Simulation summary

When a free-standing (101) slab of polar orthorhombic (Pca21) HfO2 with 8 cation layers (polar axis ∥ c, biaxial strain ε = -3%, uncapped, P+ and P− faces as in the as-cut film) is calculated with r2SCAN+rVV10 (remark: not checked against measurements; the film left that phase as it relaxed, and what it became depends on the search), the avg. O bond length (O CN = 2, positive polar face) is 2.03 Å, the average Bader charge of O_2c on the P+ surface is -1.27 e, the avg. O bond length (O CN = 3, positive polar face) is 2.14 Å and the average Bader charge of O_3c on the P+ surface is -1.31 e.
When a free-standing (-101) slab of monoclinic (P21/c) Hf0.5Zr0.5O2 with 8 cation layers (alternately stacked Hf and Zr planes, 1 × (3 O removed, 2 N put in their place) per side per 35 Å² cell) is calculated with r2SCAN+rVV10 (remark: not checked against measurements), the average bond length of 2-fold coordinated surface O is 1.98 Å, the avg. Bader charge of surface O (CN = 2) is -1.30 e, the average bond length of 3-fold coordinated surface O is 2.09 Å and the avg. Bader charge of surface O (CN = 3) is -1.30 e.
We ran r2SCAN+rVV10 on a free-standing (011) slab of polar orthorhombic (Pca21) ZrO2 with 8 cation layers (polar direction c, strained -3% along both in-plane directions, compensating ions added per 36 Å² cell: 1 OH⁻ on the positive side, 1 H⁺ on the negative side) (remark: not checked against measurements; it may have no barrier to the lower form; only metastable) and found that its avg. O bond length (O CN = 2, positive polar face) is 1.98 Å, its average Bader charge of O_2c on the P+ surface is -1.26 e, its avg. O bond length (O CN = 3, positive polar face) is 2.09 Å, its average Bader charge of O_3c on the P+ surface is -1.30 e, its average M–OH bond length for OH attached to 1 metal center at the P+ surface is 1.96 Å and its mean q_Bader of OH bound to 1 cation (P+ surface) is -0.65 e.